DFT results

formula, system, functional, remark, unit-length resistance of the line at a trench width of 12 nm [Ω/μm]
polycrystalline C11b WSi2 interconnect line with a 1 nm nonconducting liner, "trench twice as deep as wide, 295 K, diffuse walls, no grain boundaries", LAK + a Boltzmann-Landauer line model, not checked against measurements; some of the line model's inputs missed their lab checks, 2160